DFT results

[DFT-LDA] ordered CsLaZn0.5Cd0.5Te3 (Amm2) (remark: doubtful: it includes the strain energy of another functional's geometry): ΔHf = -1.09 eV/atom
[hybrid DFT (HSE06)] ordered ZnS0.5Se0.5 (P-4m2): ΔHf = -0.92 eV/atom
[TM] NiZnAl (P42/mmc): ΔHf = -0.25 eV/atom
[DFT (PBEsol)] ordered Cd0.5Hg0.5S0.5Te0.5 (Cm): ΔHf = -0.31 eV/atom
[r2SCAN+D4] ordered In0.25Ga0.75As0.5Sb0.5 (Amm2): ΔHf = -0.27 eV/atom
[PET-OMAD-S (machine-learned potential)] CsKAgSb (Ama2): ΔHf = -0.36 eV/atom
[DFT (PBEsol)] ordered In0.5Ga0.5As (P3m1): ΔHf = -0.22 eV/atom
[DFT (PBEsol)] Rh4IrPtCu6 (Cm): ΔHf = 0.08 eV/atom
[DFT (PBEsol)] Ge4Si3C (Pm): ΔHf = 0.29 eV/atom
[TPSS] ordered Ba0.5Ca0.5N6 (Pm) (remark: doubtful: it includes the strain energy of another functional's geometry): ΔHf = -0.07 eV/atom
[DFT-LDA] Hf2N2Se (Immm): ΔHf = -1.82 eV/atom
[optB88-vdW] SrAuAs (P-6m2): ΔHf = -1.01 eV/atom
[DFT (PBEsol)] ScPdSn (F-43m): ΔHf = -0.85 eV/atom
[MACE-MPA-0+D3(BJ) (machine-learned potential)] K5AuBi2 (R-3m): ΔHf = -0.42 eV/atom
[MS2] PtAuAl2 (Fm-3m) (remark: doubtful: it includes the strain energy of another functional's geometry): ΔHf = -0.63 eV/atom
[LAK] PtAu3Al8 (Pm-3m): ΔHf = -0.52 eV/atom
[MACE-MPA-0 (machine-learned potential)] LuScSi2O7 (C2): ΔHf = -3.39 eV/atom
[hybrid DFT (HSE06)] CuAuZnSiSe4 (I-4): ΔHf = -0.44 eV/atom
[DFT (r2SCAN)] V3WRu2 (P4/mmm): ΔHf = -0.27 eV/atom
[MS-PBEl] chalcopyrite AISe: ΔHf = -0.38 eV/atom [lab value: formation enthalpy = -241.8 kJ/mol, or -0.6265 eV/atom]
[r2SCAN+rVV10] Hf6Mn3NiIr2 (Immm): ΔHf = -0.49 eV/atom
[DFT (r2SCAN)] TiP-type hafnium monophosphide: ΔHf = -1.44 eV/atom
[DFT-LDA] FePt2 (Immm) (remark: doubtful: it includes the strain energy of another functional's geometry): ΔHf = -0.09 eV/atom
[WC] ZrTiMo (P3m1): ΔHf = -0.01 eV/atom